According to r2SCAN, Co3GaSn2Ta3 (Imm2, no. 44) has an atomic volume of 16.8 Å^3/atom.